DFT results

With r2SCAN, we obtain for USr₂O₅ in No. 14 a me*[100] of 12 m₀. With r2SCAN, we obtain for Au₅Rh₂La₄ in No. 10 a Rh–Rh nearest-neighbor distance of 2.70 Å, a distance between the nearest rhodium and gold atoms of 2.72 Å, an Au–Au nearest-neighbor distance of 2.79 Å and a distance between the nearest lanthanum and rhodium atoms of 2.88 Å. With r2SCAN+rVV10, we obtain for GdSbBr₆ in No. 5 an absolute difference between majority- and minority-spin VBM energies of 0.01 eV and a spin splitting between the conduction band edges of 0.54 eV. With r2SCAN+rVV10, we obtain for Nd₃S₂Br₅ in No. 62 a Nd 5d PDOS per atom integrated over occupied states of 1.7, a S 3p PDOS per atom integrated over occupied states of 4.7, an occupied S 3p band center relative to the valence band maximum of -1.29 eV, a Br 4p PDOS per atom integrated over occupied states of 5.4 and an occupied Br 4p band center relative to the valence band maximum of -2.09 eV. With r2SCAN, we obtain for Ga₅Rh₄Ru in No. 123 (remark: metallic, and in good metals electrons carry most of the heat) a ratio of bulk to shear moduli (K/G) of 2.37, a compressional wave velocity of 5.61 km s⁻¹, a vt of 2.92 km s⁻¹, an average speed of sound of 3.26 km s⁻¹, a Debye temp. of 408 K and a minimum lattice thermal conductivity κ_min of 1.1 W/(m K). With r2SCAN, we obtain for Y2HfAg in P4/mmm a distance between the nearest yttrium and silver atoms of 3.15 Å and a distance between the nearest yttrium and hafnium atoms of 3.33 Å. Calculations on ordered Tl₂Te₀.₅Se₀.₅ in No. 11 with r2SCAN + SOC yield a spin splitting of the valence band of 0.00 meV, a valence-band spin-splitting constant of 0.00 eV Å, a spin-splitting energy ΔE (CB) of 0.00 meV and a linear spin-splitting coefficient of the conduction band of 0.00 eV Å. With r2SCAN, we obtain for La4Os6O19 in I23 a ratio of absorption cross-section to particle volume for a small sphere suspended in water at wavelengths of 400 to 700 nm of 3.7 μm²/μm³ and a ratio of absorption cross-section to particle volume for a small sphere suspended in water at wavelengths of 700 to 1350 nm of 8.1 μm²/μm³. Calculations on Zr₂HfGe₂ in No. 127 with r2SCAN yield a reflectance (λ = 450 nm) of 43 %, a reflectance (λ = 550 nm) of 48 %, a reflectance (λ = 633 nm) of 46 % and a reflectance (λ = 650 nm) of 46 %. Calculations on Co₃Fe₅ in No. 65 with r2SCAN yield a saturation magnetization of 2.44 T and a spin polarisation P(EF) of -2 %. Calculations on Ti3N2 in P-3m1 with r2SCAN yield a reflectance (λ = 450 nm) of 58 %, a reflectance (λ = 550 nm) of 60 %, a reflectance (λ = 633 nm) of 60 % and a reflectance (λ = 650 nm) of 60 %. Calculations on Co₂TaHfH₆ in No. 38 with r2SCAN yield a N(EF) with SOC of 0.23 per eV per atom and an atomization energy per atom with SOC of 3.91 eV per atom.